Ag<sub>4</sub>Au<sub>2</sub>Cu (Immm, #71) | HSE06 hybrid DFT | density of states N(E) averaged over approximately E<sub>F</sub> ± 0.4 eV 0.222 states/eV per atom
ordered WSe<sub>1.5</sub>Te<sub>0.5</sub> (P1, #1), point defect Sb<sub>Se</sub> (site 6 of 6), 1 in every 12 substituted | r2SCAN+D3(BJ) | length of lattice vector a 3.371 Å | b lattice parameter 5.815 Å | unit cell dimension c 13.93 Å | average distance from the impurity site to the 3 nearest atoms 2.754 Å | change in average atomic volume 1.291 %
Sn<sub>3</sub>Se<sub>4</sub> (C2/m, #12), (110) facet, film thickness 7.6 Å | r2SCAN+D3(BJ)-ATM | specific surface energy 0.3 J/m2
BaZrIr (P4/nmm) | optB88-vdW | density of states N(E) averaged over approximately E<sub>F</sub> ± 0.2 eV 0.941 states/eV per atom
In<sub>4</sub>AlP<sub>2</sub>Sb<sub>3</sub> (Imm2, #44), (010) facet, film thickness 4.4 Å | HSE06 hybrid DFT | calculated direct band gap 1.019 eV
CoNi<sub>2</sub>Al<sub>4</sub> (R-3m, #166), (0001) facet, film thickness 6.5 Å | vdW-DF-cx | WF 4.3 eV
Ta<sub>4</sub>NbMo<sub>2</sub>C<sub>7</sub> (Cm, #8), neutral point defect V<sub>C</sub> (next to 1 Mo, 2 Nb and 3 Ta), 42-atom supercell | r2SCAN meta-GGA | density of states N(E) averaged over approximately E<sub>F</sub> ± 0.4 eV 0.382 states/eV per atom
dipotassium trisulfide (K<sub>2</sub>S<sub>3</sub>) (Cmc2<sub>1</sub>, #36) | HSE06 hybrid DFT | calculated energy band gap 2.5 eV
Ga<sub>4</sub>BP<sub>4</sub>Sb, (11-20)-oriented film, ca. 8 Å thick, in the ordered crystal's own setting | DFT (PBEsol) | length of lattice vector a 6.588 Å | b lattice parameter 15.96 Å | mean nearest-neighbour distance 2.259 Å | thickness between the outermost atoms 7.037 Å
In<sub>5</sub>S<sub>8</sub> (I-4m2, #119), point defect Cd<sub>In</sub> (4-fold site), 1 in every 10 substituted | r2SCAN meta-GGA | ΔE<sub>sub</sub> 1.2 eV
TiRu<sub>4</sub>Ge<sub>3</sub> (I4/mmm, #139), (100) facet, film thickness 8.5 Å | HSE06 hybrid DFT | WF 4.7 eV
V<sub>4</sub>SbSe<sub>8</sub> (F-43m, #216) | r2SCAN meta-GGA | density of states N(E) averaged over approximately E<sub>F</sub> ± 0.4 eV 0.460 states/eV per atom | spin polarisation near the Fermi level 76.66 % | largest local spin magnetic moment μ<sub>spin</sub> 1.950 Bohr magnetons